Simulation summary

1. Cs1 O6 W2 (space group R3m), NSP calculation: r²SCAN density 7.19 g/cm³, crystal binding energy relative to isolated atoms 6.08 eV/atom, D(E_F) 0.584 per eV per atom
2. Ca2 Cd1 O4 Sr1 (space group I4/mmm): HSE06 theoretical bandgap 3.38 eV
3. KSc20Se30 (space group P2/m): r²SCAN formation energy from the elements -1.93 eV/atom
4. ZnTa2O6 (space group P321): DD-r2SCANH with spin-orbit coupling theoretical bandgap 5.62 eV [observed: ZnTa2O6 (Pbcn): band gap 4.36 eV]
5. KBaScWO6 (space group P3m1): r²SCAN density 5.97 g/cm³, crystal binding energy relative to isolated atoms 6.14 eV/atom
6. Al2 As2 Ba1 (space group P63/mmc): r2SCAN+rVV10 magnetization M 0.00 μ_B/atom
7. B2 Ca1 Ge1 O6 (space group R-3), Be replacing B: r2SCAN, against HSE06's band edges acceptor ionization energy 2.03 eV, trap depth of the deepest defect level, relative to the nearest band edge 2.03 eV
8. KGaS2 (space group I-42d): r²SCAN K_0 34 GPa
9. Ga1 O2 Tl1 (space group R32): DD-RSH-CAM with spin-orbit coupling theoretical bandgap 3.58 eV
10. K2NiCu4F2 (space group P4/nmm): r²SCAN formation energy from the elements -1.11 eV/atom
11. KNi2CoO4 (space group Cmmm): r2SCAN+U+rVV10 formation energy from the elements -1.20 eV/atom
12. Cu12 Ge1 S12 Si5 Te12 Zn6 (space group C2): r2SCANh density 5.17 g/cm³
13. Mg8 N16 Sc1 Zr7 (space group P-42m): r²SCAN magnetization M 0.00 μ_B/atom
14. Ba5 K1 Nb8 O26 Tl1 (space group Cm): r²SCAN shear modulus of elasticity 25 GPa, E-modulus 67 GPa
15. Cs1 O6 Rh3 (space group P41): r²SCAN (remark: the magnetic order is undecided) magnetization M 0.12 μ_B/atom
16. Ni1 Sb2 Y2(105) (space group I-42d), NSP calculation: r2SCAN+rVV10 work function Φ 3.85 eV
17. Cu1 Ni9 Te2 Tl1 Zn8 (space group I-4m2): r²SCAN density 8.65 g/cm³, crystal binding energy relative to isolated atoms 3.26 eV/atom, D(E_F) 0.39 per eV per atom
18. Bi2 Mg1 Te4 (space group C2/m): HSE06 with spin-orbit coupling offset of the lowest direct bandgap above the fundamental bandgap (HSE06 hybrid functional with spin–orbit interaction) 0.08 eV, E_g(HSE06) − E_g(HSE06+SOC) 0.65 eV
19. Pt2 Zn1(101) (space group I4/mmm): r²SCAN work function Φ 4.89 eV
20. La1 Lu1 Se3(100) (space group Pnma): r2SCAN+rVV10 E_surf 0.85 J m⁻²
21. Al3 Ge3 La5 O18 (space group P-1): HSE06 theoretical minimum vertical gap between the valence and conduction bands 4.90 eV, density 6.55 g/cm³, ΔE vs. competing phases 69 meV/atom
22. Zn3TeSe2 (space group P3m1): r²SCAN K_0 59 GPa
23. PdPtAl2 (space group P4/mmm): r2SCAN+rVV10 density 10.40 g/cm³, crystal binding energy relative to isolated atoms 5.45 eV/atom, D(E_F) 0.302 per eV per atom
24. NbPt12Ga3 (space group P4/mmm): r²SCAN cell volume per atom 15.1 Å^3/atom
25. Al2 P2 S7 Se1 (space group P-4): HSE06+D3 formation energy from the elements -0.63 eV/atom
26. Be1 N2 W1 (space group P63mc), H interstitial: the study of a defect (r2SCAN, against HSE06's band edges) defect formation energy for a midgap Fermi level, minimized over the allowed atomic chemical potentials 2.85 eV
27. Cs2 Se4 Te1 (space group C2/m): r2SCAN+rVV10 cell volume per atom 35.1 Å^3/atom
28. Cd2 S4 Ti1 (space group I-42m): HSE06+D3 theoretical bandgap 2.51 eV
29. Mg1 O6 Pd1 Te1(0001) (space group P-31c): r²SCAN (remark: may be polar) E_surf 1.49 J m⁻²
30. Cl3 Pb1 Rb1 (space group Pnma), ion: Cl, by: vacancy, directions: 3: PBEsol (on a learned potential's structures, which DFT didn't relax again where its forces were small, with any size correction from that potential's own relaxations) 3D Cl vacancy migration barrier 0.25 eV
31. Cs1 In1 O2(110) (space group Pna21): r²SCAN E_surf 0.64 J m⁻²
32. Ge2 N4 Si1(14-50) (space group R-3): r²SCAN E_surf 2.19 J m⁻²